Computed values

Task: estimate the rev-vdW-DF2//r2SCAN+rVV10 result for the reaction MoCl5 → MoCl4* + Cl* at a full inhibitor layer of butanethiol (bound by BuSH → C4H9S* + H*; 4.4 per nm²) on pristine NiSi(010) in the Pnma setting, where b is the smallest lattice parameter (slab cell with a surface area of 1.13 nm²) (remark: not checked against measurements; other bonds change too; the slab has a lower form).
Answer: final-state energy with products adsorbed, relative to reactants at infinite separation -0.42 eV

Task: estimate the r2SCAN+rVV10 result for the reaction Ru(tmm)(CO)3 → Ru(tmm)(CO)2* + CO* (Ru(tmm)(CO)3 = tricarbonyl(trimethylenemethane)ruthenium) at a full inhibitor layer of (dimethylamino)trimethylsilane (bound by SiMe3(NMe2) → SiC3H9* + C2H6N*; 1.2 per nm²), less one molecule per cell, on W(110), with half a layer of O in threefold hollows (2×1) (1.70 nm² cell) (remark: not checked against measurements; other bonds change too).
Answer: final-state energy with products adsorbed, relative to reactants at infinite separation -0.82 eV

Q: What does rev-vdW-DF2//r2SCAN+rVV10 give for the reaction Ru(PhEt)* + H2 → RuH(PhEt)* + H* (with that H on an atom that held the fragment) on amorphous MoO3 with 4.1 OH per nm² (a model of molybdenum's native oxide), carrying the product of Ru(PhEt)(Et-chd) → Ru(PhEt)* + Et-chd (slab cell with a surface area of 1.46 nm²) (remark: not checked against measurements; one patch of a glass that a learned potential made; the precursor's own reaction is doubtful)?
A: The final-state energy with products adsorbed, relative to reactants at infinite separation is 0.08 eV.

Q: What does optB88-vdW//r2SCAN+rVV10 give for the reaction CoCp(CO)2 → C7H4CoO2* + H* (by C-H scission; CoCp(CO)2 = dicarbonyl(cyclopentadienyl)cobalt) on clean (111) surface of copper (slab cell with a surface area of 0.88 nm²) (remark: not checked against measurements)?
A: The final-state energy with products adsorbed, relative to reactants at infinite separation is -0.52 eV.

Task: estimate the ωB97M-V//r2SCAN+rVV10 result for the reaction Ru(PhEt)(Et-chd) → Ru(PhEt)* + Et-chd (with further changes of bonds; Ru(PhEt)(Et-chd) = (1-ethyl-1,4-cyclohexadiene)(ethylbenzene)ruthenium) on alpha-cristobalite SiO$_{2}$(101) with 4.9 surface hydroxyls per nm² present as single silanols (slab cell with a surface area of 1.63 nm²) (remark: not checked against measurements; other bonds change too).
Answer: final-state energy with products adsorbed, relative to reactants at infinite separation 0.22 eV, reaction energy from the separated reactants to the separated products 0.56 eV and energy required to desorb the gaseous product 0.34 eV

Task: estimate the optB88-vdW//r2SCAN+rVV10 result for the reaction [C4H9S]* + InMe3 → Me* + [C4H9S]InMe2 (InMe3 = trimethylindium) at a full inhibitor layer of butanethiol (bound by BuSH → C4H9S* + ½ H2; 5.6 per nm²), less one molecule per cell, on pristine TiN(100) (slab cell with a surface area of 1.78 nm²) (remark: not checked against measurements; in the adsorbed product the ligand only bridges to the surface; the reference layer relaxed to a lower form).
Answer: final-state energy with products adsorbed, relative to reactants at infinite separation -0.10 eV

Task: estimate the HSE06-D3(BJ)//r2SCAN+rVV10 result for the reaction Ru(chd)(CO)3 → Ru(chd)(CO)2* + CO (Ru(chd)(CO)3 = tricarbonyl(1,3-cyclohexadiene)ruthenium) on W native oxide, modeled as a-WO$_{3}$ with 4.1 OH/nm² (slab cell with a surface area of 1.46 nm²) (remark: not checked against measurements; one patch of a glass that a learned potential made).
Answer: final-state energy with products adsorbed, relative to reactants at infinite separation 0.35 eV, reaction energy from the separated reactants to the separated products 0.63 eV and energy required to desorb the gaseous product 0.28 eV

Task: estimate the HSE06-D3(BJ)//r2SCAN+rVV10 result for the reaction Mo(PhEt)2 → Mo(PhEt)* + PhEt (Mo(PhEt)2 = bis(ethylbenzene)molybdenum) on 4H-SiC(0001), with one H on each top Si atom (0.98 nm² cell) (remark: not checked against measurements; a structure isn't fully relaxed; on the hexagonally stacked one of this polytype's two terraces; the gaseous product is hardly bound there).
Answer: final-state energy with products adsorbed, relative to reactants at infinite separation 0.79 eV

Q: What does r2SCAN+rVV10 give for the reaction [C2H2N3]* + HfCp(NMe2)3 → NMe2* + [C2H2N3]Hf(C5H5)(NMe2)2* (HfCp(NMe2)3 = (cyclopentadienyl)tris(dimethylamido)hafnium) at a full inhibitor layer of 1,2,4-triazole (bound by triazole + OH* → C2H2N3* + H2O; 4.2 per nm²) on a-HfO$_{2}$ with a surface OH coverage of 6.7 per nm² (slab cell with a surface area of 1.19 nm²) (remark: not checked against measurements; one patch of a glass that a learned potential made)?
A: The final-state energy with products adsorbed, relative to reactants at infinite separation is -0.53 eV.

Q: What does r2SCAN+rVV10 give for the reaction MoF6 → MoF5* + F* on clean (111) surface of iridium (slab cell with a surface area of 1.02 nm²) (remark: not checked against measurements; the product is barely a minimum)?
A: The final-state energy with products adsorbed, relative to reactants at infinite separation is -0.80 eV.

Task: estimate the optB88-vdW//r2SCAN+rVV10 result for the reaction Mo(C6H6)(C6H6·H)* + H2 → Mo(C6H6·H)(H2)* + C6H6 (with the co-reactant's H-H bond parted) on β-Si3N4(0001) with 6.0 OH and 6.0 NH per nm², carrying the product of O-H* + Mo(C6H6)2 → O-Mo(C6H6)(C6H6·H)* (1.50 nm² cell) (remark: not checked against measurements; the slab has a lower form).
Answer: final-state energy with products adsorbed, relative to reactants at infinite separation -0.10 eV, reaction energy from the separated reactants to the separated products 0.35 eV and energy required to desorb the gaseous product 0.45 eV

Task: estimate the r2SCAN+rVV10 result for the reaction [C4H9S]* + ZnEt2 → Et* + [C4H9S]ZnEt (ZnEt2 = diethylzinc) at a full inhibitor layer of butanethiol (bound by BuSH → C4H9S* + ½ H2; 5.9 per nm²) on clean (110) surface of molybdenum (slab cell with a surface area of 1.54 nm²) (remark: not checked against measurements).
Answer: reaction energy from the separated reactants to the separated products 2.77 eV

Q: What does r2SCAN+rVV10 give for the reaction MoCl5 → MoCl4* + Cl* at a full inhibitor layer of butanal (bound by butanal → C4H7O* + ½ H2; 5.4 per nm²) on clean (111) surface of platinum (slab cell with a surface area of 1.67 nm²) (remark: not checked against measurements; a product has no bond to the surface, and might desorb; the inhibitors move aside, over an unknown barrier; the reference layer relaxed to a lower form)?
A: The final-state energy with products adsorbed, relative to reactants at infinite separation is -0.52 eV.

Task: estimate the ωB97M-V//r2SCAN+rVV10 result for the reaction Mo(CO)6 → Mo(CO)5* + CO on (3 OH + 1 H$_{2}$O) per 4 top Ga atoms on GaN(0001) (slab cell with a surface area of 1.05 nm²) (remark: not checked against measurements; the polar slab has an unscreened field; the slab has a lower form).
Answer: final-state energy with products adsorbed, relative to reactants at infinite separation 0.20 eV, reaction energy from the separated reactants to the separated products 0.39 eV and energy required to desorb the gaseous product 0.19 eV

Q: What does HSE06-D3(BJ)//r2SCAN+rVV10 give for the reaction O-H* + HfCl4 → O-HfCl3* + HCl at a full inhibitor layer of 3-hexyne (bound by hexyne + H* → C6H11*; 2.8 per nm²), less one molecule per cell, on wurtzite-structure (B4) CoO(0001) with 5.7 bridging OH per nm², standing in for the native oxide of cobalt (slab cell with a surface area of 1.40 nm²) (remark: not checked against measurements)?
A: The reaction energy from the separated reactants to the separated products is -2.01 eV.

Q: What does ωB97M-V//r2SCAN+rVV10 give for the reaction O-H* + HfCp(NMe2)3 → O-Hf(NMe2)3* + CpH (HfCp(NMe2)3 = (cyclopentadienyl)tris(dimethylamido)hafnium) on Si(100)-(2×1) surface with one OH and one H per dimer and all OH groups aligned on one side of the row (slab cell with a surface area of 1.18 nm²) (remark: not checked against measurements)?
A: The final-state energy with products adsorbed, relative to reactants at infinite separation is -0.77 eV, the reaction energy from the separated reactants to the separated products is -0.62 eV, the E(separated products) − E(separated reactants), with the surface annealed is -0.73 eV and the energy required to desorb the gaseous product is 0.15 eV.